compound & symmetry & theory & density of states within about 0.2 eV of the Fermi level [states/eV per atom] & mean Fermi velocity [10⁵ m/s] & largest spin moment on one atom [μB] \\
\hline
rhombohedral SrTiO$_{2}$ & No. 160 & r2SCAN & 0.780 & 1.959 & 0.001 \\